Computed values

crystal  case  method  remark  harmonic wavenumber [cm-1]
otherwise hydrogen-terminated Si(110) surface  band of the rock of PH2 bonded to Si (one mode per cell) at the reacting site after the step PH3(g) → PH2* + H* (at two bonded surface atoms (bare Si and bare Si)), in-plane cell area of 1.3 nm²  r2SCAN+rVV10  the product may have lower forms  684
dried non-crystalline SiO2 with strained, surface-exposed Si and an areal density of 1.4 free OH per nm²  band of the bend of OH bonded to Si (mixed with the Si-O stretch of OH bonded to Si; one mode per cell) at the reacting site before the step O-H* + SiMe3(NMe2) → O-SiMe3* + HNMe2, in-plane cell area of 1.5 nm²  r2SCAN+rVV10  such values missed their lab check in r2SCAN+rVV10; one small patch, and a learned potential made the glass  854